Simulation summary

[r²SCAN] Mo2NiPt (space group Pmmn): Vzz at the Pt nucleus = 7.96 ×10²¹ V/m², EFG asymmetry parameter η at the Pt site = 0.11
[r2SCAN with spin–orbit coupling] HfSiTe (space group P4/nmm), holes (remark: The undoped crystal's own electrons and holes change the coefficient by 10 μV/K or more up to 10²¹ per cm³ at 300 K, up to 10²¹ at 600 K and up to 10²¹ at 900 K, and the second set's often at heavier doping and lower temperature too. Those values, of which some even have their sign reversed, hang on the overlap, and on giving electrons and holes the same relaxation time. r2SCAN can close a real gap. HSE06 gives these bands no gap): thermoelectric power at 300 K and a carrier density of 1e+20 cm⁻³ = -2 μV K⁻¹, thermoelectric power at 300 K and a carrier density of 1e+21 cm⁻³ = -7 μV K⁻¹
[HSE06 with spin–orbit coupling] BaLaAuSe2S (space group Cmcm): undoped conductivity σ divided by scattering time τ at 900 K = 1.1e-05 ×10¹⁸ per Ω m s
[r2SCAN with spin–orbit coupling] MnVTe4 (space group P2/m): orbital magnetic moment of manganese with spins along [1 0 −0.71] = 0.060 μB, orbital magnetic moment of vanadium with spins along [1 0 −0.71] = -0.044 μB, orbital magnetic moment of manganese with spins along the b axis = 0.065 μB
[r2SCAN with spin–orbit coupling] Mn3Ni4Ga (space group I4/mmm): anisotropy constant K = -0.32 MJ/m³, magnetocrystalline anisotropy (MCA) = -0.028 meV per magnetic atom
[r2SCAN with HSE06 band edges] monoclinic double perovskite Sr2InNbO6, W(Nb) center, in the growth that favours it most: energy of defect formation with the Fermi level at the gap centre = -0.69 eV
[r²SCAN] MgIrZnSi (space group P-3m1), 193Ir Mössbauer spectrum: QS(Ir) = -0.74 mm/s, Vzz at the Ir nucleus = -4.83 ×10²¹ V/m², EFG asymmetry parameter η at the Ir site = 0.00
[HSE06] rhombohedral perovskite LaAlO3, (Mg(Al)–Mg(Al)) defect complex (remark: the host may rearrange around Mg_Al–Mg_Al(+2); a level of Mg_Al–Mg_Al may be missing): binding energy for EF at the VBM (energy cost of separating the pair) = 0.24 eV
[r2SCAN+rVV10] Se2S (space group P21): u_rms(Se) along a at 298 K = 0.155 Å, r.m.s. amplitude of vibration of selenium parallel to the b axis at 298 K = 0.161 Å, u_rms,∥c(Se, 298 K) = 0.114 Å, u_rms(S) along a at 298 K = 0.173 Å, r.m.s. amplitude of vibration of sulfur parallel to the b axis at 298 K = 0.155 Å, u_rms,∥c(S, 298 K) = 0.114 Å
[r2SCAN shifted to the HSE06 gap] Rb2Cr2NpS6 (space group C2/m): calculated optical absorption onset relative to Eg = 0.55 eV, optical absorption edge at 10 μm⁻¹ (direct transitions only) = 3.45 eV, α_direct at λ = 589 nm = 0.00 per μm, ideal solar cell efficiency η (thickness L = 0.5 μm, direct absorption) = 4.1 %
[HSE06 with spin–orbit coupling] cubic perovskite CsCaBr3, electrons: thermoelectric power at 600 K and a carrier density of 1e+18 cm⁻³ = -448 μV K⁻¹, thermoelectric power at 600 K and a carrier density of 1e+19 cm⁻³ = -255 μV K⁻¹, thermoelectric power at 600 K and a carrier density of 1e+20 cm⁻³ = -108 μV K⁻¹
[r2SCAN with HSE06 band edges] La2MgTiO6 (space group P21/c), Al(Ti) center, in the growth that favours it most: formation energy at the VBM for charge state 0 = 1.41 eV
[r²SCAN] α-BiB3O6 (space group C2), at 300 K: lattice thermal conductivity (κl) along [100] = 9.5 W/(m K), b-axis lattice thermal conductivity = 3.7 W/(m K), phonon thermal conductivity parallel to c = 4.3 W/(m K)
[r2SCAN+U shifted to the HSE06 gap] SmCrTeO6 (space group P-31c) (remark: 4f levels left out): optical absorption edge at 10 μm⁻¹ (direct transitions only) = 6.24 eV
[r2SCAN+U] CrIrSbO6 (space group P42nm): magnitude of e²qQ/h at the Ir site = 558 MHz, Ir NQR frequency ν_NQR (highest line) = 298 MHz
[r2SCAN+rVV10 with HSE06 band edges] pyrite-type PtAs2 (110)/half-Heusler LiAlGe (110) interface: barrier height for holes going from PtAs2 to LiAlGe = -0.24 eV